Computed values

PdCsO<sub>6</sub>Br (space group P312), +0.75% biaxial strain in the (11-20) plane by HSE -> out-of-plane strain ε<sub>⊥</sub> for the (11-20) orientation -0.415 %
ordered Ba<sub>0.5</sub>Sr<sub>0.5</sub>HgSb (space group P-3m1) by LDA -> electronic DOS in a window of about ±0.2 eV centered on the Fermi energy 0.371 states/eV per atom